| compound | case | method | remark | result |
|---|---|---|---|---|
| Si–Cl cleavage reaction of SiCl2(OH)-Cl with HF2⁻ in water | with 3 extra explicit water molecules and 1 M etchant, via an associative route | ωB97M-V/SMD//B3LYP-D4 | this method missed its lab check | Gibbs free energy barrier at 25 °C (largest rise from the reactants or any preceding minimum) 30.5 kJ/mol; lg(k/s⁻¹) per bond from Eyring theory at 25 °C and c(etchant) = 1 mol/L 7.5; log k_2 (Eyring, per bond, k_2 in M⁻¹ s⁻¹, 25 °C, infinite dilution) 7.5 |
| attack of OH⁻ in water that breaks the Si-Si dimer bond (SiH-Si) of a nine-atom Si(100) cage capped with H (a silicon cluster model) | 3 additional explicit water molecules, 1 M etchant, direct pathway without an adduct, not the lowest path found | LC-ωPBE-D3(BJ)/SMD//B3LYP-D4 | this method missed its lab check | Gibbs free energy barrier at 25 °C (largest rise from the reactants or any preceding minimum) 66.9 kJ/mol |